Calculated properties

[HSE06] YAuNi (space group Imma), same cell size and shape as YPtNi: density of states within about 0.2 eV of the Fermi energy = 0.436 states/eV per atom